Computed values

When C3H10Mn2N2Se2 (Cmc21) is calculated with r²SCAN+rVV10, the c-axis electron effective mass is 1.3 m_0 and the electron effective mass along [010] is 3.1 m_0.